Simulation summary

r2SCAN with HSE06 band edges predicts that gallium-site phosphorus (P_Ga) in ordered Ga0.125Al0.875N (Cm) (alloy with ordered site occupancies) (remark: the host's gap may be too narrow) has a transition level ε(2+/0) measured from the VBM of 4.03 eV and a transition level ε(2+/0) measured down from the CBM of 1.20 eV.

r2SCAN+rVV10+SOC predicts that a vacancy of W beside an adatom of H in free-standing monolayer 2H-WS2 (remark: such values missed their lab check) has a transition level ε(+/0) measured from the VBM of -0.06 eV, a transition level ε(+/0) measured down from the CBM of 1.77 eV, a (+1/0) charge transition level relative to the vacuum level of -5.78 eV, a transition level ε(0/−) measured from the VBM of 0.95 eV, a transition level ε(0/−) measured down from the CBM of 0.76 eV and a (0/-1) charge transition level relative to the vacuum level of -4.77 eV.

HSE06 gives O interstitial in amorphous In-Zn-O (In:Zn = 1:1) (averaged over sites) (remark: a learned potential made the glass; not checked against measurements, and a related check on crystals missed) a transition level ε(0/2−) measured from the VBM of 1.41 eV.

dielectric-dependent range-separated hybrid r2SCAN gives an adatom of Br on free-standing monolayer 2H-MoS2 (remark: such values missed their lab check) a transition level ε(+/0) measured from the VBM of 0.61 eV, a transition level ε(+/0) measured down from the CBM of 2.14 eV, a (+1/0) charge transition level relative to the vacuum level of -6.05 eV, a transition level ε(0/−) measured from the VBM of 1.82 eV, a transition level ε(0/−) measured down from the CBM of 0.94 eV and a (0/-1) charge transition level relative to the vacuum level of -4.84 eV.

r2SCAN with HSE06 band edges gives the molybdenum interstitial (Mo_i) in B4C (Cm) (remark: a lower state may be missing; less sure for a partly filled d or f shell; the host's gap may be too narrow) a transition level ε(0/−) measured from the VBM of 2.74 eV, a transition level ε(0/−) measured down from the CBM of 1.06 eV, a transition level ε(−/2−) measured from the VBM of 3.14 eV and a transition level ε(−/2−) measured down from the CBM of 0.66 eV.

DD-RSH-CAM gives interstitial C in zinc-blende AlAs (F-43m) (remark: a lower state may be missing; a charge may not be stable; this method missed its lab check) a transition level ε(2+/+) measured from the VBM of 0.03 eV and a transition level ε(2+/+) measured down from the CBM of 2.20 eV.

r2SCAN+rVV10 with HSE06 band edges predicts that the nickel interstitial (Ni_i) in ZB InP (remark: a lower state may be missing; less sure for a partly filled d or f shell) has a transition level ε(+/0) measured from the VBM of 0.66 eV and a transition level ε(+/0) measured down from the CBM of 0.75 eV.

r2SCAN predicts that aluminum-site mercury (Hg_Al) in sapphire (Al2O3) (global-minimum configuration found for each charge state) (remark: not checked against measurements) has a transition level ε(0/−) measured from the VBM of 1.36 eV, a pressure coefficient of ε(0/-1) − EV of 8 meV/GPa and a pressure dependence of the (0/-1) level depth below EC, d(EC − ET)/dP of 41 meV/GPa.

DD-r2SCAN gives the nitrogen interstitial (N_i) in quartz (SiO2) (P3221) (spin-polarized, total moment 0 μB at charge state -1 and 1 μB at charge state -2, not the lowest-energy structure but a metastable one at charge state -1) (remark: one charge is never the lowest (negative U)) a transition level ε(−/2−) measured from the VBM of 7.98 eV and a transition level ε(−/2−) measured down from the CBM of 2.60 eV.

G0W0 from r2SCAN + r2SCAN relaxation energies gives interstitial Pd in hexagonal La2O3 (P-3m1) (remark: a lower state may be missing; less sure for a partly filled d or f shell; r2SCAN misplaces the host's 4f levels; the host's gap may be too narrow; not converged with the cell's size; not checked against measurements) a transition level ε(2+/+) measured from the VBM of 2.06 eV and a transition level ε(+/0) measured from the VBM of 2.61 eV.

DD-PBE0 on r2SCAN geometries gives tin interstitial in amorphous Al2O3 (lowest-energy site per supercell, averaged over supercells) (remark: not checked against measurements; a learned potential made the glass; this method may prefer other sites) a transition level ε(4+/2+) measured from the VBM of 2.60 eV and a transition level ε(2+/0) measured from the VBM of 5.12 eV.

HSE06 gives the aluminum–oxygen complex (Al_C–O_C) in diamond (C) (global-minimum configuration found for each charge state) a transition level ε(+/0) measured from the VBM of 1.06 eV, a pressure coefficient of ε(+1/0) − EV of 7 meV/GPa and a pressure dependence of the (+1/0) level depth below EC, d(EC − ET)/dP of -1 meV/GPa.